Calculations on [Fe(HP2O7)(OH)(H2O)3]⁻ dissolved in water (octahedral, sextet, ligand bound by 2 phosphoryl O, protonated at phosphoryl O; ligand, in any protonation state: pyrophosphate) with B3LYP-D4/C-PCM with no outer waters yield a shortest bond length from Fe to the ligand's phosphoryl O of 1.947 Å, a longest bond length from Fe to the ligand's phosphoryl O of 2.004 Å, an iron–hydroxide bond length of 1.869 Å, a shortest bond distance between iron and an aqua ligand of 2.154 Å and a max. iron–water bond length r(Fe–Ow) of 2.202 Å.

Calculations on the [Fe(C2H6O7P2)(OH)(H2O)3] species in an aqueous medium (octahedral, sextet, ligand bound by 2 phosphoryl O, protonated at alcohol O and phosphoryl O ×2; ligand, in any protonation state: 1-hydroxyethane-1,1-diphosphonate) with B3LYP-D4/C-PCM with no outer waters yield a shortest bond length from Fe to the ligand's phosphoryl O of 1.950 Å, a longest bond length from Fe to the ligand's phosphoryl O of 2.080 Å, an iron–hydroxide bond length of 1.853 Å, a shortest bond distance between iron and an aqua ligand of 2.146 Å and a max. iron–water bond length r(Fe–Ow) of 2.165 Å.